Compound & Space group & Functional & Layer strain upon isolation from the bulk [%] & Layer-to-layer distance in the crystal [Å] & Shortest interlayer contact distance d_min [Å] \\
\hline
PtSe & R-3m & r²SCAN+rVV10 & -0.2 & 6.48 & 3.40 \\
tetragonal AlBaCu & P4/nmm & r²SCAN+rVV10 & 0.0 & 9.76 & 4.92 \\
rhombohedral BiScSe3 & R3m & r²SCAN+rVV10 & 0.2 & 9.60 & 3.73 \\
rhombohedral IOPaTe & R3m & r²SCAN+rVV10 & 0.0 & 7.87 & 4.02 \\
monoclinic barium tetrachloroaluminate (BaAl2Cl8) & P2/c & r²SCAN+rVV10 & 0.0 & 7.35 & 3.57 \\
trigonal IrPt2Te6 & P-31m & r²SCAN+rVV10 & -3.1 & 5.30 & 3.46 \\
trigonal germanium monosulfide (GeS) & P3m1 & r²SCAN+rVV10 & -0.8 & 4.55 & 3.78 \\
tetragonal zirconium monotelluride (ZrTe) & P4/nmm & r²SCAN+rVV10 & -0.4 & 7.05 & 3.87 \\
MgGa2H2F6 & P-3m1 & r²SCAN+rVV10 & -0.4 & 5.75 & 3.02 \\
monoclinic TaTe4Ti & P2/m & r²SCAN+rVV10 & -0.2 & 6.77 & 3.92 \\
BaTa4S8 & P-1 & r²SCAN+rVV10 & 0.0 & 13.77 & 3.50 \\
MgAl2Se4 & R-3m & r²SCAN+rVV10 & 0.0 & 12.90 & 4.03 \\
tetragonal lithium chlorite (LiClO2) & P4_2/ncm & r²SCAN+rVV10 & -2.7 & 4.87 & 2.96 \\
rhombohedral I2La2Te & R-3m & r²SCAN+rVV10 & 0.0 & 10.91 & 4.22 \\
trigonal pentavanadium octasulfide (V5S8) & P312 & r²SCAN+rVV10 & 0.0 & 23.68 & 3.44 \\
Ba2Ni & P63mc & r²SCAN+rVV10 & 0.4 & 7.30 & 4.74 \\